Simulation summary

HSE06 on r2SCAN geometries run on InGaZnO4 (amorphous), O atom (bonded to 2 In and 2 Ga; 3.84 Å from the defect) at interstitial H (charge +1; as a hydroxyl; nearest metals Ga at 2.3 Å, Zn at 2.6 Å, In at 2.8 Å, In at 2.9 Å and In at 3.0 Å) (remark: such values missed their lab check; a learned potential made the glass; includes a lasting rearrangement of the glass) finished: quadrupole coupling C_Q of ¹⁷O = -3.31 MHz